DFT results

rev-vdW-DF2 gives titanium tritelluride (TiTe3) (space group P2_1/m, monoclinic) a cell volume per atom of 27 Å^3/atom.
DFT-r2SCAN predicts that the magnesium iron oxide MgFe2O6 (space group P-31m, trigonal) has a cell volume per atom of 10 Å^3/atom.